Calculated properties

bare TiN(100), reaction [C4H9S]* + LaCp3 → C5H5* + [C4H9S]La(C5H5)2 (LaCp3 = tris(cyclopentadienyl)lanthanum) at a full inhibitor layer of butanethiol (bound by BuSH → C4H9S* + ½ H2; 5.6 per nm²), 1.78 nm² cell, gas at 10 Pa / transition-state theory on optB88-vdW//r2SCAN+rVV10 (remark: not checked against measurements; an inhibitor lifts off the surface, over an unknown barrier; from a constrained structure, not a true saddle; the reference layer relaxed to a lower form; with estimated vibrations) / Arrhenius activation energy of the reaction from the adsorbed state (250 °C): 4.68 eV / log10 of the rate constant of the reaction from the adsorbed state in s⁻¹ (250 °C): -32.4 / log10 of the reaction probability per collision (250 °C): -42.4
amorphous HfO2 with 6.7×10¹⁴ OH/cm², reaction Hf(NMe2)4 → HfC8H24N4(H)* (in which the surface's O-H bond parts, with what it took from the surface in brackets; Hf(NMe2)4 = tetrakis(dimethylamido)hafnium) at a full inhibitor layer of 1,2-ethanedithiol (bound by ethanedithiol + OH* → C2H5S2* + H2O; 3.3 per nm²), in-plane cell area 1.19 nm² / rev-vdW-DF2//r2SCAN+rVV10 (remark: not checked against measurements; one patch of a glass that a learned potential made) / transition-state energy (relative to the separated reactants): -0.20 eV / activation barrier (from the adsorbed state): 0.49 eV
W (110), bare, reaction MoF6 → MoF5* + F* at a full inhibitor layer of aniline (bound by aniline → C6H6N* + ½ H2; 2.7 per nm²), 1.48 nm² slab cell, gas phase at 10 Pa / transition-state theory on rev-vdW-DF2//r2SCAN+rVV10 (remark: not checked against measurements; from a constrained structure, not a true saddle; the product can fall back, so it assumes a further step that takes 1 s; with estimated vibrations) / log10 of the net rate per site in s⁻¹, ignoring competing reactions (250 °C): 1.3 / log10 of the net rate per site in s⁻¹, ignoring competing reactions (400 °C): 0.9 / log10 of the net rate per site in s⁻¹, ignoring competing reactions (550 °C): -1.1
a-SiO2 (4.1 Si-CH3/nm²), (1-ethyl-1,4-cyclohexadiene)(ethylbenzene)ruthenium adsorbed, in-plane cell area 1.45 nm² / rev-vdW-DF2//r2SCAN+rVV10 (remark: not checked against measurements; one patch of a glass that a learned potential made; the slab may have a lower form) / molecular adsorption energy (negative if bound): -0.66 eV
bare Cu(111), reaction AlHMe2 → AlMe2* + H* (AlHMe2 = hydridodimethylaluminium) at a full inhibitor layer of aniline (bound by aniline → C6H6N* + ½ H2; 5.4 per nm²), less one molecule per cell,, 1.48 nm² cell, gas at 10 Pa / transition-state theory on r2SCAN+rVV10 (remark: not checked against measurements; with estimated vibrations) / log10 of the reaction probability per collision (250 °C): 0.0
Ru (0001), bare, reaction [C3H3N2]* + Ru(tmm)(CO)3 → [C3H3N2]Ru(tmm)(CO)2* + CO (Ru(tmm)(CO)3 = tricarbonyl(trimethylenemethane)ruthenium) at a full inhibitor layer of imidazole (bound by imidazole → C3H3N2* + ½ H2; 4.4 per nm²), less one molecule per cell,, in-plane cell area 1.57 nm² / optB88-vdW//r2SCAN+rVV10 (remark: not checked against measurements; from a constrained structure, not a true saddle; other bonds change too; the top may be a constrained point on the way into the layer) / transition-state energy (relative to the separated reactants): 0.88 eV / activation barrier (from the adsorbed state): 1.77 eV